YPdPt2Ge2 (P-3m1) by DFT (r2SCAN) → partial DOS of Y 4d states at E_F per eV and Y atom 0.36, partial DOS of Pd 4d states at E_F per eV and Pd atom 0.36, partial DOS of Pt 5d states at E_F per eV and Pt atom 0.31, partial DOS of Ge 4s states at E_F per eV and Ge atom 0.056, partial DOS of Ge 4p states at E_F per eV and Ge atom 0.29
Ba2BiAs2 (Immm) by r²SCAN+rVV10 → partial DOS of Ba 5d states at E_F per eV and Ba atom 0.17, partial DOS of Bi 6s states at E_F per eV and Bi atom 0.022, partial DOS of Bi 6p states at E_F per eV and Bi atom 0.58, partial DOS of As 4s states at E_F per eV and As atom 0.058, partial DOS of As 4p states at E_F per eV and As atom 0.33
yttrium niobium germanide (YNb2Ge2) (I4/mmm) by DFT (r2SCAN) → partial DOS of Y 4d states at E_F per eV and Y atom 0.53, partial DOS of Nb 4d states at E_F per eV and Nb atom 0.42, partial DOS of Ge 4s states at E_F per eV and Ge atom 0.003, partial DOS of Ge 4p states at E_F per eV and Ge atom 0.056
yttrium iridium silicide (Y3IrSi3) (C2/m) by DFT (r2SCAN) → partial DOS of Y 4d states at E_F per eV and Y atom 0.67, partial DOS of Ir 5d states at E_F per eV and Ir atom 0.48, partial DOS of Si 3p states at E_F per eV and Si atom 0.22
Zr-Ni-Cu compound Zr2Ni2Cu (Immm) by DFT (r2SCAN) → partial DOS of Zr 4d states at E_F per eV and Zr atom 1.12, partial DOS of Ni 3d states at E_F per eV and Ni atom 0.35, partial DOS of Cu 3d states at E_F per eV and Cu atom 0.12
Mg-Pd-Al compound Mg2PdAl3 (P63/mmc) by DFT (r2SCAN) → partial DOS of Pd 4d states at E_F per eV and Pd atom 0.098, partial DOS of Al 3p states at E_F per eV and Al atom 0.28
Ti8C3N4 (C2/m) by DFT (r2SCAN) → partial DOS of Ti 3d states at E_F per eV and Ti atom 0.42, partial DOS of C 2p states at E_F per eV and C atom 0.089, partial DOS of N 2p states at E_F per eV and N atom 0.055
barium iridium gold iodide (Ba4IrAuI2) (P2/m) by r²SCAN+rVV10 → partial DOS of Ba 5d states at E_F per eV and Ba atom 0.91, partial DOS of Ir 5d states at E_F per eV and Ir atom 0.11, partial DOS of Au 5d states at E_F per eV and Au atom 0.013, partial DOS of I 5p states at E_F per eV and I atom 0.10